Relaxed structures from a DFT study of In on Si's site next to interstitial Fe in Si (Fd-3m)

They can include metastable forms and reference structures, such as a clean host or a free molecule. Learned potentials proposed many of the starting structures, and made any amorphous part.

A periodic cell (FeInSi255, net moment 3 μB), relaxed in DD-r2SCAN (8.5% exact exchange):
257
Lattice="-10.8755 10.8755 10.8755 10.8755 -10.8755 10.8755 10.8755 10.8755 -10.8755" pbc="T T T"
Si 8.204 10.875 -8.156
Si 6.832 9.501 -6.782
Si 10.878 5.438 -5.438
Si 8.173 8.136 -5.417
Si 5.472 10.894 -5.382
Si 14.95 4.078 -4.079
Si 6.787 6.791 -4.072
Si 12.235 6.811 -4.092
Si 9.522 9.523 -4.072
Si 4.073 14.967 -4.065
Si 6.838 12.241 -4.047
Si 10.87 2.722 -2.722
Si 2.717 5.417 -2.698
Si 8.155 5.436 -2.717
Si 13.593 5.459 -2.74
Si 5.434 8.16 -2.718
Si 10.878 8.157 -2.718
Si 2.718 10.874 -2.718
Si 8.178 10.877 -2.695
Si 5.439 13.595 -2.719
Si 2.719 16.324 -2.708
Si 4.077 1.358 -1.36
Si 14.945 1.364 -1.355
Si 6.789 4.08 -1.361
Si 12.233 4.111 -1.392
Si 17.663 4.084 -1.365
Si 4.074 6.797 -1.358
Si 9.513 6.801 -1.36
Si 14.95 6.798 -1.359
Si 6.797 9.518 -1.358
Si 4.079 12.234 -1.361
Si 1.361 14.95 -1.362
Si 1.36 4.064 -1.345
Si 5.437 0 -0.001
Si 2.72 2.711 0.008
Si 8.147 2.723 -0.004
Si 13.576 2.757 -0.038
Si 0.002 5.438 0
Si 5.433 5.441 0
Si 10.87 5.441 -0.003
Si 16.309 5.439 0.004
Si 2.716 8.158 0
Si 8.154 8.159 0.001
Si 13.591 8.156 0.001
Si 5.436 10.875 0
Si 2.719 13.592 -0.002
Si 8.155 13.593 0.002
Si 0.004 16.307 -0.001
Si 17.707 1.374 1.345
Si 12.135 1.468 1.251
Si 4.079 -1.358 1.361
Si 9.517 -1.355 1.364
Si 1.361 1.355 1.364
Si 6.794 1.361 1.358
Si -1.353 4.085 1.366
Si 4.077 4.079 1.361
Si 9.482 4.107 1.357
Si 14.945 4.074 1.355
Si 1.36 6.799 1.361
Si 6.783 6.81 1.359
Si 12.231 6.796 1.358
Si -1.36 9.517 1.36
Si 4.073 9.519 1.359
Si 9.516 9.516 1.361
Si 1.363 12.23 1.358
Si 6.795 12.233 1.36
Si -1.345 14.938 1.357
Si 4.078 14.952 1.358
Si 1.362 17.669 1.358
Si 5.437 -2.72 2.719
Si 2.721 0 2.719
Si 8.151 0 2.719
In 13.535 0 2.719
Fe 16.275 0 2.719
Si 0.006 2.721 2.72
Si 5.437 2.72 2.719
Si 10.833 2.749 2.698
Si 16.347 2.774 2.738
Si 2.72 5.44 2.72
Si 13.594 5.438 2.717
Si -2.697 5.462 2.721
Si 8.134 5.457 2.718
Si 0.007 8.166 2.719
Si 5.429 8.165 2.72
Si 10.874 8.155 2.719
Si -2.72 10.875 2.719
Si 2.718 10.875 2.719
Si 8.156 10.875 2.719
Si 0.007 13.585 2.719
Si 5.429 13.586 2.718
Si -2.697 16.289 2.717
Si 2.72 16.311 2.719
Si 0.006 19.03 2.718
Si 4.078 -4.079 4.077
Si 14.946 -4.074 4.084
Si 1.361 -1.355 4.075
Si 6.794 -1.361 4.08
Si -1.348 1.373 4.092
Si 4.079 1.358 4.078
Si 9.517 1.355 4.074
Si -4.038 4.109 4.084
Si 1.362 4.082 4.081
Si 6.796 4.079 4.078
Si 12.22 4.081 4.062
Si -1.345 6.813 4.081
Si 4.078 6.799 4.08
Si 9.51 6.799 4.077
Si 1.362 9.521 4.081
Si 6.795 9.518 4.078
Si -1.36 12.234 4.079
Si 4.073 12.232 4.079
Si 6.783 14.941 4.079
Si -4.078 14.952 4.077
Si 1.36 14.952 4.077
Si -1.353 17.666 4.072
Si 12.135 -1.468 4.187
Si 15.06 1.492 4.211
Si 10.87 -5.441 5.441
Si 2.72 -2.711 5.43
Si 8.147 -2.723 5.443
Si 0.006 0.001 5.441
Si 5.437 0 5.439
Si -2.707 2.729 5.448
Si 2.719 2.715 5.434
Si 8.157 2.715 5.434
Si -5.437 5.438 5.438
Si 0.004 5.443 5.439
Si 5.437 5.437 5.437
Si 10.872 5.438 5.435
Si -2.721 8.158 5.437
Si 2.719 8.158 5.44
Si 8.155 8.158 5.436
Si -0.002 10.875 5.439
Si 5.436 10.876 5.438
Si -2.722 13.593 5.436
Si 2.716 13.593 5.438
Si 8.154 13.592 5.437
Si 5.433 16.309 5.438
Si 13.576 -2.757 5.476
Si 10.833 -0.021 5.468
Si 13.56 2.75 5.47
Si 14.95 -6.798 6.797
Si 6.789 -4.08 6.799
Si 12.233 -4.111 6.83
Si 4.078 -1.358 6.798
Si 9.482 -1.362 6.826
Si 14.946 -1.364 6.793
Si 12.22 1.343 6.8
Si 1.362 1.361 6.801
Si 6.796 1.359 6.798
Si -1.35 4.086 6.805
Si 4.078 4.072 6.791
Si 9.515 4.074 6.794
Si -4.079 6.798 6.799
Si 1.361 6.801 6.8
Si 6.796 6.796 6.796
Si 12.236 6.794 6.794
Si -1.365 9.518 6.796
Si 4.079 9.517 6.799
Si 9.53 9.514 6.782
Si -4.093 12.235 6.784
Si 1.356 12.237 6.798
Si 6.797 12.233 6.796
Si -1.363 14.955 6.793
Si 2.719 5.427 8.146
Si -2.741 10.877 8.137
Si 8.178 10.874 8.133
Si 10.878 -8.157 8.157
Si 8.155 -5.437 8.156
Si 5.433 -2.719 8.161
Si 10.87 -2.722 8.16
Si 2.72 0 8.159
Si 8.134 -0.001 8.176
Si 0.004 2.72 8.163
Si 5.437 2.718 8.156
Si 10.872 2.715 8.157
Si -2.719 5.441 8.16
Si 8.156 5.434 8.153
Si -5.439 8.158 8.158
Si -0.004 8.16 8.157
Si 5.439 8.156 8.157
Si 10.88 8.155 8.151
Si -8.156 10.875 8.155
Si 2.718 10.877 8.156
Si -5.442 13.594 8.153
Si 5.434 13.59 8.156
Si 9.513 -4.079 9.52
Si 1.36 -1.358 9.518
Si 6.783 -1.36 9.53
Si 12.231 -1.361 9.516
Si -1.345 1.362 9.532
Si 4.078 1.361 9.518
Si 9.51 1.358 9.518
Si -4.079 4.08 9.517
Si 1.361 4.081 9.52
Si 6.796 4.077 9.515
Si -6.797 6.803 9.522
Si -1.36 6.801 9.52
Si 4.073 6.784 9.503
Si 9.525 6.789 9.508
Si -9.513 9.514 9.513
Si -4.08 9.516 9.516
Si 1.344 9.533 9.514
Si 6.838 9.51 9.486
Si -1.394 12.237 9.488
Si 2.685 8.125 10.844
Si -0.042 10.896 10.846
Si 5.472 10.857 10.82
Si 8.173 -8.136 10.856
Si 8.154 -2.718 10.878
Si 0.008 0 10.885
Si 5.429 0.001 10.884
Si 10.874 0 10.874
Si 2.719 2.721 10.878
Si 8.155 2.717 10.877
Si -5.439 5.439 10.877
Si -0.004 5.438 10.879
Si 5.439 5.438 10.876
Si 8.169 8.147 10.866
Si -8.156 8.16 10.879
Si -2.718 8.161 10.88
Si -10.87 10.874 10.873
Si 4.185 9.383 12.103
Si 6.797 -4.077 12.237
Si 4.073 -1.36 12.238
Si 1.363 1.362 12.24
Si 6.795 1.359 12.237
Si -1.365 4.077 12.237
Si 4.079 4.08 12.236
Si -4.08 6.797 12.235
Si 6.838 6.766 12.23
Si 9.527 9.502 12.222
Si 1.344 6.795 12.252
Si 5.436 -2.719 13.594
Si 2.718 0 13.595
Si -0.002 2.72 13.594
Si 5.436 2.719 13.595
Si -2.741 5.418 13.596
Si 2.718 5.437 13.596
Si -0.042 8.127 13.615
Si 5.472 8.101 13.576
Si 1.363 -1.362 14.95
Si 4.079 -4.08 14.953
Si 6.795 -1.359 14.952
Si -1.36 1.359 14.953
Si 4.073 1.36 14.951
Si 1.356 4.079 14.956
Si -1.394 6.768 14.956
Si 2.719 -2.721 16.312
Si 0.007 0 16.304
Si 5.429 -0.001 16.305
Si 2.716 2.719 16.313
Si 5.434 5.437 16.31
Si 4.078 -1.361 17.671
Si 1.36 1.358 17.671
Si -1.363 4.074 17.674
Si -1.353 1.353 20.385

A periodic cell (FeInSi255, charge +1, net moment 4 μB), relaxed in r2SCAN:
257
Lattice="-10.8885 10.8885 10.8885 10.8885 -10.8885 10.8885 10.8885 10.8885 -10.8885" pbc="T T T"
Si 9.525 9.53 -9.521
Si 10.886 8.166 -8.163
Si 8.163 10.895 -8.163
Si 9.528 6.805 -6.803
Si 6.808 9.527 -6.805
Si 12.247 9.528 -6.804
Si 10.888 5.444 -5.442
Si 5.456 5.459 -5.444
Si 8.17 8.17 -5.443
Si 5.448 10.884 -5.44
Si 10.882 10.886 -5.445
Si 4.102 4.107 -4.082
Si 9.525 4.084 -4.083
Si 14.95 4.107 -4.082
Si 6.811 6.815 -4.082
Si 12.239 6.815 -4.084
Si 4.083 9.527 -4.082
Si 9.524 9.53 -4.083
Si 6.811 12.245 -4.083
Si 4.103 14.957 -4.083
Si 5.443 2.726 -2.724
Si 10.886 2.723 -2.723
Si 16.3 2.759 -2.718
Si 2.723 5.447 -2.72
Si 8.165 5.446 -2.723
Si 13.595 5.46 -2.721
Si 5.444 8.168 -2.72
Si 10.883 8.172 -2.722
Si 2.724 10.886 -2.718
Si 8.168 10.888 -2.719
Si 5.455 13.6 -2.717
Si 2.74 16.299 -2.715
Si 4.081 1.364 -1.363
Si 14.966 1.368 -1.358
Si 6.805 4.084 -1.362
Si 12.245 4.087 -1.363
Si 4.083 6.807 -1.359
Si 9.525 6.807 -1.363
Si 6.805 9.528 -1.36
Si 4.086 12.246 -1.358
Si 1.368 14.96 -1.347
Si 16.293 0.007 0.039
Si 21.755 0.009 -0.002
Si 2.716 2.723 -0.005
Si 8.161 2.712 -0.011
Si 13.603 2.727 0
Si -0.002 5.447 0.001
Si 5.443 5.442 0.001
Si 10.885 5.446 -0.004
Si 2.719 8.165 -0.002
Si 8.167 8.166 -0.001
Si 0.003 10.885 0.004
Si 5.448 10.887 0.004
Si 2.73 13.601 0.011
Si 0.008 16.287 0.042
Si 5.443 16.331 0
Si 9.526 4.069 1.341
Si 4.089 -1.358 1.369
Si 9.526 -1.361 1.361
Si 14.948 -1.361 1.384
Si 1.358 1.361 1.357
Si 6.802 1.357 1.357
Si 12.251 1.351 1.354
Si 17.69 1.368 1.366
Si -1.363 4.107 1.382
Si 4.078 4.083 1.358
Si 14.978 4.081 1.354
Si 1.358 6.807 1.361
Si 6.807 6.807 1.36
Si 12.245 6.808 1.357
Si -1.362 9.527 1.363
Si 4.075 9.531 1.355
Si 9.529 9.526 1.358
Si 1.361 12.245 1.367
Si 6.807 12.253 1.362
Si -1.364 14.947 1.39
Si 4.085 14.972 1.366
Si 1.359 17.693 1.368
Si 5.445 -2.724 2.725
Si 10.885 -2.721 2.722
Si 16.33 -2.719 2.725
Si 2.716 -0.001 2.72
Si 8.161 -0.002 2.72
Si 13.594 -0.002 2.738
Si -0.005 2.724 2.72
Si 5.433 2.712 2.714
Si 10.874 2.703 2.705
Si 16.332 2.727 2.729
Si 2.717 5.443 2.72
Si 8.159 5.411 2.704
Si -2.723 5.46 2.737
Si 13.625 5.459 2.707
Si -0.001 8.168 2.724
Si 5.432 8.164 2.712
Si 10.899 8.178 2.728
Si -2.721 10.888 2.724
Si 2.724 10.887 2.728
Si 8.19 10.904 2.718
Si 0.002 13.595 2.74
Si 5.448 13.611 2.728
Si -2.722 16.333 2.728
Si 2.724 16.332 2.726
Si 12.306 4.026 4.026
Si 9.541 6.76 4.047
Si 6.785 9.558 4.05
Si 4.082 -4.081 4.085
Si 9.525 -4.082 4.082
Si 14.974 -4.079 4.085
Si 6.805 -1.363 4.084
Si 12.24 -1.364 4.092
Si -1.362 1.364 4.084
Si 4.076 1.357 4.083
Si 9.524 1.354 4.086
Si 14.978 1.351 4.081
Si -4.082 4.087 4.087
Si 1.357 4.082 4.082
Si 6.791 4.072 4.076
Si -1.361 6.815 4.093
Si 4.076 6.805 4.084
Si -4.083 9.529 4.085
Si 1.36 9.528 4.085
Si -1.364 12.242 4.094
Si 4.087 12.249 4.086
Si -4.082 14.974 4.086
Si 1.361 14.97 4.086
Si 8.033 8.05 5.348
Si 5.442 -5.442 5.445
Si 10.891 -5.439 5.441
Si 2.719 -2.721 5.444
Si 8.165 -2.724 5.445
Si 13.61 -2.721 5.447
Si 5.44 -0.004 5.44
Si 10.882 -0.004 5.45
Si -2.722 2.723 5.446
Si 2.703 2.706 5.441
Si 8.149 2.716 5.434
Si -5.441 5.446 5.447
Si -0.003 5.444 5.444
Si 5.401 5.399 5.436
Si 10.936 5.355 5.396
Si -2.723 8.172 5.449
Si 2.718 8.166 5.446
Si 0 10.886 5.45
Si -2.724 13.61 5.446
Si 2.723 13.612 5.448
Si 13.627 2.703 5.458
Si 5.446 10.897 5.465
Si 9.528 -6.796 6.804
Si 6.802 -4.082 6.806
Si 12.25 -4.082 6.807
Si 4.081 -1.361 6.805
Si 9.526 -1.365 6.806
Si 1.35 1.353 6.807
Si 6.801 1.352 6.806
Si 12.247 1.354 6.808
Si -1.362 4.084 6.807
Si 4.053 4.059 6.808
Si 9.534 4.052 6.798
Si -4.082 6.807 6.807
Si 1.358 6.805 6.804
Si 6.726 6.763 6.805
Si 12.285 6.76 6.791
Fe 9.578 6.852 6.754
Si -6.803 9.526 6.803
Si -1.362 9.53 6.808
Si 4.076 9.53 6.807
In 9.526 9.635 6.806
Si -4.087 12.25 6.806
Si 1.359 12.252 6.805
Si 6.771 12.297 6.824
Si 10.882 -8.163 8.162
Si 8.165 -5.439 8.167
Si 5.442 -2.721 8.166
Si 10.887 -2.724 8.167
Si 2.719 -0.001 8.164
Si 8.169 -0.004 8.163
Si -0.003 2.722 8.168
Si 5.434 2.71 8.158
Si 10.898 2.716 8.183
Si -2.722 5.446 8.167
Si 2.716 5.444 8.166
Si 8.144 5.433 8.188
Si -5.444 8.166 8.165
Si -0.002 8.17 8.162
Si 5.434 8.183 8.18
Si -2.726 10.888 8.164
Si 2.718 10.895 8.169
Si 10.984 8.05 8.3
Si 8.042 10.999 8.29
Si 6.802 -6.795 9.53
Si 12.245 -6.804 9.525
Si 4.078 -4.079 9.527
Si 9.526 -4.082 9.53
Si 1.359 -1.359 9.527
Si 6.811 -1.364 9.521
Si 12.248 -1.363 9.527
Si -1.363 1.361 9.53
Si 4.08 1.357 9.529
Si 9.526 1.352 9.531
Si -4.082 4.084 9.527
Si 1.357 4.086 9.526
Si 6.79 4.052 9.542
Si -6.805 6.807 9.525
Si -1.363 6.815 9.521
Si 4.078 6.805 9.527
Si -4.085 9.528 9.527
Si 1.361 9.527 9.524
Si -9.495 9.558 9.548
Si -1.362 12.245 9.521
Si 9.508 -9.48 9.561
Si 9.527 6.763 9.606
Si 6.758 9.547 9.574
Si 8.162 -8.129 10.92
Si 5.444 -5.434 10.888
Si 2.722 -2.716 10.887
Si 8.166 -2.721 10.89
Si 0.004 0.003 10.889
Si 5.458 0 10.874
Si -2.721 2.726 10.889
Si 2.723 2.727 10.883
Si 8.174 2.71 10.898
Si -0.001 5.459 10.876
Si 5.444 5.451 10.888
Si -8.157 8.164 10.9
Si -2.725 8.168 10.888
Si 2.718 8.17 10.89
Si 8.152 8.183 10.898
Si -5.449 10.887 10.884
Si -0.005 10.884 10.884
Si 4.104 -1.359 12.228
Si 1.364 1.369 12.244
Si -1.363 4.107 12.23
Si 4.085 4.083 12.247
Si -4.086 6.807 12.249
Si 1.359 6.809 12.247
Si 6.805 -4.079 12.254
Si 6.803 1.357 12.252
Si 6.805 6.805 12.254
Si 5.445 -2.716 13.61
Si 2.759 0.009 13.573
Si 5.449 2.727 13.609
Si 0.004 2.761 13.579
Si -2.725 5.447 13.609
Si 2.727 5.454 13.605
Si 1.406 -1.337 14.926
Si -1.343 1.411 14.939
Si 4.087 -4.081 14.976
Si 4.088 1.369 14.968
Si -4.081 4.085 14.976
Si 1.367 4.096 14.965
Si 0.12 0.112 16.212
Si 2.715 -2.711 16.322
Si 5.443 0.003 16.328
Si -2.718 2.726 16.338
Si 2.753 2.761 16.328
Si 1.393 1.411 17.675
Si 2.725 0.015 19.031

A periodic cell (FeInSi255, net moment 3 μB), relaxed in r2SCAN:
257
Lattice="-10.8885 10.8885 10.8885 10.8885 -10.8885 10.8885 10.8885 10.8885 -10.8885" pbc="T T T"
Si 8.21 10.888 -8.166
Si 6.84 9.515 -6.793
Si 10.89 5.444 -5.444
Si 8.182 8.148 -5.426
Si 5.48 10.902 -5.392
Si 14.968 4.083 -4.084
Si 6.796 6.801 -4.078
Si 12.25 6.819 -4.097
Si 9.533 9.534 -4.077
Si 6.846 12.254 -4.054
Si 4.079 14.981 -4.074
Si 10.882 2.726 -2.725
Si 2.721 5.423 -2.701
Si 8.165 5.444 -2.721
Si 13.609 5.466 -2.743
Si 5.44 8.17 -2.721
Si 10.89 8.167 -2.722
Si 2.722 10.886 -2.722
Si 8.188 10.89 -2.699
Si 5.445 13.609 -2.723
Si 2.722 16.34 -2.714
Si 4.082 1.36 -1.362
Si 14.963 1.367 -1.356
Si 6.796 4.086 -1.363
Si 12.247 4.116 -1.394
Si 17.684 4.088 -1.366
Si 4.079 6.806 -1.36
Si 9.524 6.81 -1.362
Si 14.968 6.806 -1.361
Si 6.805 9.529 -1.36
Si 4.084 12.248 -1.363
Si 1.362 14.967 -1.364
Si 1.361 4.069 -1.347
Si 5.443 0 -0.001
Si 2.723 2.714 0.008
Si 8.156 2.727 -0.005
Si 13.593 2.762 -0.039
Si 0.002 5.444 0.001
Si 5.44 5.448 0
Si 10.882 5.448 -0.003
Si 16.329 5.445 0.004
Si 2.719 8.167 0
Si 8.163 8.169 0.001
Si 13.608 8.166 0.001
Si 5.443 10.888 0
Si 2.723 13.608 -0.002
Si 8.164 13.61 0.002
Si 0.004 16.327 -0.002
Si 17.728 1.373 1.349
Si 12.15 1.471 1.251
Si 4.084 -1.361 1.362
Si 9.528 -1.356 1.366
Si 1.362 1.357 1.366
Si 6.802 1.362 1.36
Si -1.355 4.089 1.368
Si 4.082 4.084 1.363
Si 9.493 4.112 1.359
Si 14.963 4.078 1.356
Si 1.361 6.807 1.363
Si 6.791 6.819 1.361
Si 12.246 6.804 1.359
Si -1.362 9.529 1.361
Si 4.078 9.53 1.36
Si 9.527 9.527 1.362
Si 1.364 12.245 1.359
Si 6.803 12.248 1.361
Si -1.347 14.956 1.359
Si 4.082 14.969 1.36
Si 1.364 17.69 1.359
Si 5.443 -2.723 2.722
Si 2.724 0 2.722
Si 8.16 0 2.722
In 13.55 0 2.722
Fe 16.3 0 2.722
Si 0.005 2.724 2.724
Si 5.443 2.723 2.722
Si 10.846 2.752 2.701
Si 16.369 2.774 2.736
Si 2.723 5.447 2.723
Si 13.61 5.444 2.72
Si -2.701 5.467 2.724
Si 8.144 5.464 2.721
Si 0.007 8.176 2.722
Si 5.435 8.175 2.723
Si 10.887 8.165 2.722
Si -2.723 10.888 2.722
Si 2.721 10.888 2.722
Si 8.165 10.888 2.722
Si 0.007 13.601 2.722
Si 5.435 13.602 2.722
Si -2.701 16.31 2.721
Si 2.723 16.33 2.722
Si 0.005 19.053 2.721
Si 4.082 -4.084 4.082
Si 14.963 -4.078 4.089
Si 1.362 -1.357 4.079
Si 6.802 -1.362 4.085
Si -1.352 1.374 4.096
Si 4.084 1.361 4.083
Si 9.528 1.356 4.078
Si -4.043 4.112 4.088
Si 1.364 4.087 4.086
Si 6.803 4.084 4.084
Si 12.235 4.084 4.065
Si -1.347 6.821 4.086
Si 4.082 6.808 4.085
Si 9.522 6.806 4.082
Si 1.364 9.532 4.086
Si 6.803 9.529 4.083
Si -1.362 12.248 4.083
Si 4.078 12.246 4.084
Si -4.083 14.97 4.082
Si 1.361 14.97 4.082
Si 6.791 14.958 4.084
Si -1.355 17.688 4.077
Si 12.15 -1.471 4.194
Si 15.09 1.488 4.21
Si 10.882 -5.448 5.448
Si 2.723 -2.714 5.436
Si 8.156 -2.727 5.449
Si 0.005 0.002 5.447
Si 5.443 0 5.446
Si 2.722 2.72 5.442
Si 8.167 2.718 5.44
Si -5.443 5.443 5.443
Si 5.443 5.444 5.444
Si 10.885 5.443 5.441
Si 0.004 5.45 5.446
Si -2.724 8.168 5.444
Si 2.723 8.169 5.447
Si 8.164 8.167 5.443
Si -0.002 10.888 5.446
Si 5.443 10.889 5.445
Si -2.725 13.61 5.442
Si 2.719 13.61 5.445
Si 8.163 13.608 5.444
Si 5.44 16.329 5.444
Si 13.593 -2.762 5.484
Si 10.846 -0.021 5.475
Si -2.71 2.732 5.454
Si 13.579 2.746 5.468
Si 14.968 -6.806 6.805
Si 6.796 -4.086 6.808
Si 12.247 -4.116 6.839
Si 4.082 -1.36 6.806
Si 9.493 -1.364 6.834
Si 14.963 -1.367 6.801
Si 12.235 1.343 6.806
Si 1.364 1.363 6.809
Si 6.803 1.361 6.806
Si -1.352 4.091 6.814
Si 4.083 4.079 6.801
Si 9.526 4.079 6.801
Si -4.084 6.806 6.806
Si 1.362 6.81 6.809
Si 6.804 6.805 6.805
Si 12.251 6.802 6.801
Si -1.366 9.529 6.805
Si 4.084 9.529 6.808
Si 9.541 9.525 6.79
Si -4.098 12.25 6.792
Si 6.805 12.248 6.804
Si 1.357 12.252 6.806
Si -1.365 14.973 6.801
Si -2.745 10.89 8.147
Si 8.188 10.887 8.143
Si 10.89 -8.167 8.167
Si 8.165 -5.444 8.166
Si 5.44 -2.722 8.17
Si 10.882 -2.726 8.17
Si 2.723 0.001 8.169
Si 8.144 -0.001 8.186
Si 0.004 2.724 8.172
Si 5.443 2.722 8.166
Si 10.885 2.718 8.165
Si -2.722 5.448 8.17
Si 2.722 5.437 8.159
Si 8.166 5.441 8.163
Si -5.446 8.167 8.167
Si -0.003 8.17 8.168
Si 5.445 8.168 8.168
Si 10.893 8.164 8.161
Si -8.166 10.888 8.164
Si 2.722 10.891 8.166
Si -5.449 13.61 8.163
Si 5.44 13.607 8.166
Si 9.524 -4.084 9.532
Si 1.361 -1.359 9.529
Si 6.791 -1.361 9.541
Si 12.246 -1.363 9.527
Si -1.347 1.364 9.543
Si 4.082 1.363 9.53
Si 9.522 1.36 9.529
Si -4.084 4.084 9.528
Si 1.362 4.087 9.532
Si 6.804 4.083 9.527
Si -6.806 6.809 9.532
Si -1.362 6.809 9.532
Si 4.079 6.796 9.519
Si 9.536 6.797 9.52
Si -9.525 9.525 9.524
Si -4.085 9.527 9.527
Si 1.347 9.545 9.527
Si 6.846 9.523 9.499
Si -1.396 12.252 9.499
Si 5.48 10.875 10.836
Si 8.182 -8.148 10.871
Si 8.163 -2.721 10.891
Si 0.007 0 10.898
Si 5.435 0.001 10.897
Si 10.887 0 10.887
Si 2.723 2.724 10.891
Si 8.164 2.721 10.889
Si -5.446 5.445 10.889
Si -0.003 5.445 10.893
Si 5.445 5.445 10.89
Si 2.69 8.143 10.865
Si -8.166 8.169 10.891
Si -2.722 8.171 10.893
Si 8.178 8.157 10.879
Si -10.883 10.887 10.887
Si -0.043 10.909 10.859
Si 4.202 9.401 12.123
Si -4.085 6.804 12.25
Si 6.846 6.776 12.245
Si 9.537 9.514 12.237
Si 6.805 -4.082 12.251
Si 4.078 -1.362 12.253
Si 1.364 1.363 12.254
Si 6.803 1.361 12.251
Si -1.366 4.082 12.251
Si 4.084 4.085 12.251
Si 1.347 6.805 12.268
Si 5.443 -2.722 13.611
Si 2.721 0 13.611
Si -0.002 2.724 13.611
Si 5.443 2.722 13.611
Si -2.745 5.425 13.612
Si 2.722 5.444 13.613
Si -0.043 8.136 13.632
Si 5.48 8.114 13.597
Si 4.084 -4.085 14.971
Si 1.364 -1.363 14.967
Si 6.803 -1.361 14.97
Si -1.362 1.361 14.971
Si 4.078 1.362 14.969
Si 1.357 4.084 14.974
Si -1.396 6.777 14.975
Si 2.723 -2.724 16.331
Si 0.007 0 16.324
Si 5.435 -0.001 16.324
Si 2.719 2.722 16.332
Si 5.44 5.444 16.329
Si 4.082 -1.363 17.692
Si 1.361 1.359 17.693
Si -1.365 4.079 17.695
Si -1.355 1.355 20.41
